[r²SCAN ΔSCF on HSE06 geometries] Si₄O₅N₂-covered Si(001), Si atom (bonded to 2 N at 1.80 to 1.88 Å and 2 Si at 2.40 to 2.51 Å; 1.6 Å from the defect's centre; 1.5 Å into the amorphous Si4O5N2 from the interface) at an N vacancy (charge 0; spin moment 1 μB; 1.6 Å into the amorphous Si4O5N2 from the interface) in a stack (remark: atoms' shifts narrowly missed their lab check; one small model of the interface; the mean of any spin-split line; the carrier is trapped on other atoms nearby; the frozen core made Si's shifts 12% too large in test molecules): Si 2p BE shift vs. the same atom without the defect = -0.30 eV